Computed values

We ran GGA-PBEsol on a neutral Ca vacancy in calcite CaCO3 [R-3c] (40-atom cell) and found that its average outward breathing displacement of the defect's nearest neighbours is 0.153 Å and its maximum host-atom displacement Δr_max is 0.185 Å. We ran GGA-PBE on TaNb₂V₃N₆ [P-6m2, No. 187] and found that its electronic DOS in a window of about ±0.4 eV centered on the Fermi energy is 0.194 states/eV per atom.